Mg₂Pd₄Pt₂B [I4/mmm, tetragonal] by sX-LDA → calculated band gap 0.00 eV